Calculated properties

ωB97M-V/SMD//B3LYP-D4 with 12 explicit outer waters and a learned potential's vibrations run on aqueous conversion of [Sn(CH3N5)(OH)(H2O)2]⁺ (seesaw, singlet, ligand bound by 1 ring N, protonated at ring N) to [Sn(CH3N5)(OH)(H2O)]⁺ (trigonal pyramidal, singlet, ligand bound by 1 ring N, protonated at ring N), balanced by liquid water; ligand, in any protonation state: 5-aminotetrazolate (remark: not checked against measurements; unsure by about 10 kJ/mol) finished: standard Gibbs energy change (ΔG°, 25 °C) = 4.0 kJ mol⁻¹
PBE0-D3(BJ)/SMD//B3LYP-D4 with no outer waters run on aqueous conversion of [Fe(CN)2(H2O)4]⁺ (octahedral, sextet, ligand bound by 2 C) to [Fe(CN)(HCN)(OH)(H2O)3]⁺ (octahedral, sextet, ligand bound by 1 C and 1 N, protonated at C), balanced by liquid water; ligand, in any protonation state: cyanide (remark: not checked against measurements) finished: standard Gibbs energy change (ΔG°, 25 °C) = -6.3 kJ mol⁻¹
LC-ωPBE-D3(BJ)/SMD//B3LYP-D4 with no outer waters run on aqueous conversion of [Si(C4H4O5)(OH)3]⁻ (trigonal bipyramidal, singlet, ligand bound by 1 alcohol O and 1 carboxyl O, protonated at carboxyl O) to [Si(C4H3O5)(OH)2]⁻ (square pyramidal, singlet, ligand bound by 1 alcohol O and 2 carboxyl O), balanced by liquid water; ligand, in any protonation state: L-malate (remark: not checked against measurements) finished: standard Gibbs energy change (ΔG°, 25 °C) = 17.1 kJ mol⁻¹
LC-ωPBE-D3(BJ)/SMD//B3LYP-D4 with no outer waters run on the aqueous conversion of [Pb(C3H4N2)(H2O)4]²⁺ (roughly square pyramidal, singlet, ligand bound by 1 ring N, protonated at ring N) to [Pb(C3H4N2)(H2O)2]²⁺ (trigonal pyramidal, singlet, ligand bound by 1 ring N, protonated at ring N), balanced by liquid water; ligand, in any protonation state: pyrazole (remark: not checked against measurements) finished: standard Gibbs energy change (ΔG°, 25 °C) = -7.9 kJ mol⁻¹